Computed values

When HCHO on an initially clean (100) surface of TiN (coverage 0.86 per nm², intact) is calculated with vdW-DF2, the shortest bond from adsorbate O to surface Ti is 1.85 Å.